| Formula | Symmetry | Theory | Remark | Formation energy [eV per atom] |
|---|---|---|---|---|
| Ga₅AlN₆ | C222 | PET-OMat-S (machine-learned potential) | - | -0.67 |
| Ti3Ru2Ir | P4/mmm | r2SCAN+SOC | - | -0.86 |
| SrHg₂Al₂ | I4/mmm | r2SCAN+rVV10 | - | -0.37 |
| Ti₂FeIr₂PdAl₂ | P4̄m2 | optB88-vdW | doubtful: it includes the strain energy of another functional's geometry | -0.85 |
| Ti₂InZn | P4/mmm | LAK | - | -0.15 |
| InGa₂AlSb₄ | Cm | r2SCAN+rVV10 | doubtful: it includes the strain energy of another functional's geometry | -0.19 |
| Rb₂BeO₂ | I4/mmm | HSE06 | - | -1.76 |
| GeGa₂O₄ | Ama2 | AM05 | doubtful: it includes the strain energy of another functional's geometry | -1.61 |
| Sc3Pd2Ni | P4/mmm | r2SCAN | - | -0.78 |
| ZrNiGe | P6₃mc | MS-B86bl | - | -0.85 |
| TiVC | I41md | PBEsol | - | -0.57 |
| CaMnF₆ | R3̄m | vdW-DF-C09 | doubtful: it includes the strain energy of another functional's geometry | -3.14 |